Computed values

| Compound | System | Theory | Shortest Cl-Al bond length between adsorbate and surface [angstrom] | Shortest H-O bond length between adsorbate and surface [angstrom] |
|---|---|---|---|---|
| HCl/α-Al2O3(0001) adsorption system, bare surface | coverage 0.73 per nm², reacted: split into Cl (on Al) and H (on O), 1 Cl-H bond opened | r2SCAN+rVV10 | 2.12 | 0.97 |